{"compound": "NbRe3", "space_group": "Cmmm", "method": "r2SCAN", "density of states N(E) averaged over approximately E_F ± 0.2 eV [states/eV per atom]": 0.907, "average Fermi velocity [10⁵ m/s]": 5.463}
{"compound": "trigonal NbBi2Te3", "space_group": "P-3m1", "method": "LDA", "remark": "doubtful", "density of states N(E) averaged over approximately E_F ± 0.2 eV [states/eV per atom]": 1.026}
{"compound": "hexagonal ReVS2Te2", "space_group": "P-6m2", "method": "r²SCAN+D3(BJ)", "density of states N(E) averaged over approximately E_F ± 0.2 eV [states/eV per atom]": 0.334, "DOS spin polarization near E_F [%]": -16.45, "largest atomic spin magnetic moment [μB]": 1.050}
{"compound": "tetragonal In3P2As", "space_group": "I-4m2", "method": "PBE", "formation energy per atom [eV/atom]": -0.24}
{"compound": "hexagonal Cu3Te2Se", "space_group": "P-6m2", "method": "MACE-MPA-0 (machine-learned potential)", "volume per atom [Å3/atom]": 24.1}
{"compound": "SnSi2", "space_group": "P3m1", "system": "-3.6% biaxial strain in the (0001) plane", "method": "CHGNet 0.3.0 (machine-learned potential)", "remark": "doubtful: it relaxed to a cell whose proportions differ from the given one's by over 8%", "strain energy E_s [meV/atom]": 13.91, "mean in-plane stress (negative in compression) [GPa]": -2.536}
{"compound": "tetragonal Nb2Ta2C3", "space_group": "I4/mmm", "system": "lattice fixed to that of Cr2Nb2C3", "method": "PBEsol", "mean nearest-neighbour distance [Å]": 2.082, "mean bond length between the Ta site and its 5 nearest neighbours [Å]": 2.090}
{"compound": "fluorite-type CoSi2", "space_group": "Fm-3m", "system": "+2.4% biaxial strain in the (001) plane", "method": "GFN1-xTB (tight binding)", "strain energy E_s [meV/atom]": 8.103, "mean in-plane stress (negative in compression) [GPa]": 3.946}